Calculated properties

Task: estimate the DFT (r2SCAN) result for Pt₄S₃O (I4̄2m, #121).
Answer: mass density 10.86 g cm⁻³, mean nearest-neighbor separation 2.228 Å, a-axis length 4.786 Å, cell parameter along the c axis 11.92 Å, average bond length from S to its 4 closest atoms 2.273 Å and average bond length from O to its 4 closest atoms 2.204 Å

Task: estimate the DFT (r2SCAN) result for Sr2YLuAg2Se6 (Cm).
Answer: mass density 6.030 g cm⁻³, mean nearest-neighbor separation 2.805 Å, a-axis length 18.01 Å, b 4.105 Å, cell parameter along the c axis 8.636 Å and conventional unit-cell parameter β 103.2 deg

Q: What does DFT (r2SCAN) give for cesium niobate (CsNbO₃) (R3m, #160)?
A: The mass density is 5.910 g cm⁻³, the mean nearest-neighbor separation is 2.067 Å, the a-axis length is 5.998 Å, the cell parameter along the c axis is 7.407 Å and the average Cs-site bond length (12 nearest neighbors) is 3.014 Å.

Q: What does DFT (r2SCAN) give for Na₂HgBrCl₃ (Amm2, #38)?
A: The mass density is 3.943 g cm⁻³, the mean nearest-neighbor separation is 2.755 Å, the a-axis length is 3.968 Å, the b is 11.68 Å, the cell parameter along the c axis is 7.866 Å and the average bond length from Br to its 4 closest atoms is 2.917 Å.

Q: What does hybrid DFT (HSE06) give for Na2YBiTe2Se2 (P2/m)?
A: The mass density is 5.309 g cm⁻³, the mean nearest-neighbor separation is 3.010 Å, the a-axis length is 7.494 Å, the b is 4.289 Å, the cell parameter along the c axis is 7.760 Å and the conventional unit-cell parameter β is 108.3 deg.

Task: estimate the DFT (r2SCAN) result for GaB₃As₃P (P3m1, #156).
Answer: mass density 4.902 g cm⁻³, mean nearest-neighbor separation 2.089 Å, a-axis length 3.460 Å, cell parameter along the c axis 11.69 Å and average P-site bond length (4 nearest neighbors) 2.065 Å

Q: What does DFT (r2SCAN) give for Na₂PbGeTe₄ (I4̄2m, #121)?
A: The mass density is 5.507 g cm⁻³, the mean nearest-neighbor separation is 2.855 Å, the a-axis length is 8.039 Å, the cell parameter along the c axis is 7.804 Å and the average distance from Te to the nearest atom is 2.608 Å.

Q: What does DFT-PBEsol give for Ce₂AuZnSi₂ (P6̄m2, #187)?
A: The mass density is 8.022 g cm⁻³, the mean nearest-neighbor separation is 2.669 Å, the a-axis length is 4.206 Å, the cell parameter along the c axis is 8.091 Å and the average Ce-site bond length (12 nearest neighbors) is 3.160 Å.

Q: What does hybrid DFT (HSE06) give for SrCaAuSb (I4̄m2, #119)?
A: The mass density is 6.451 g cm⁻³, the mean nearest-neighbor separation is 3.342 Å, the average bond length from Sr to its 8 closest atoms is 3.342 Å and the average bond length from Ca to its 8 closest atoms is 3.342 Å.

Q: What does r2SCAN+D3(BJ) give for CaNa₂S₂ (P3̄m1, #164)?
A: The mass density is 2.254 g cm⁻³, the mean nearest-neighbor separation is 2.727 Å, the a-axis length is 4.273 Å, the cell parameter along the c axis is 6.997 Å and the mean first-shell distance ⟨R⟩ for the Na site is 2.679 Å.

Q: What does DFT (r2SCAN) give for La₂AgC (R3̄m, #166)?
A: The mass density is 6.641 g cm⁻³, the mean nearest-neighbor separation is 2.813 Å, the a-axis length is 3.812 Å, the cell parameter along the c axis is 23.71 Å and the average La-site bond length (3 nearest neighbors) is 2.644 Å.

Task: estimate the DFT (r2SCAN) result for BaCa3Pd (I4mm).
Answer: mass density 3.029 g cm⁻³, mean nearest-neighbor separation 2.900 Å, a-axis length 5.802 Å, cell parameter along the c axis 11.86 Å and mean first-shell distance ⟨R⟩ for the Ca site 2.884 Å

Q: What does DFT (r2SCAN) give for ScBiO₄ (P2/c, #13)?
A: The mass density is 6.972 g cm⁻³, the mean nearest-neighbor separation is 2.078 Å, the a-axis length is 4.904 Å, the b is 5.803 Å, the cell parameter along the c axis is 5.324 Å and the conventional unit-cell parameter β is 91.30 deg.

Q: What does DFT (r2SCAN) give for FrPdO₂ (Cmcm, #63)?
A: The mass density is 5.937 g cm⁻³, the mean nearest-neighbor separation is 2.232 Å, the a-axis length is 5.444 Å, the b is 12.55 Å, the cell parameter along the c axis is 5.921 Å and the average bond length from Pd to its 4 closest atoms is 1.959 Å.

Task: estimate the DFT (r2SCAN) result for Lu₂Sc₂InN₅ (R3m, #160).
Answer: mass density 8.368 g cm⁻³, mean nearest-neighbor separation 2.303 Å, a-axis length 3.284 Å, cell parameter along the c axis 39.82 Å and average Lu-site bond length (6 nearest neighbors) 2.338 Å

Q: What does DFT (r2SCAN) give for Al₂In₂NP₃ (Cm, #8)?
A: The mass density is 4.061 g cm⁻³, the mean nearest-neighbor separation is 2.239 Å, the a-axis length is 12.93 Å, the b is 3.777 Å, the cell parameter along the c axis is 6.661 Å and the conventional unit-cell parameter β is 101.0 deg.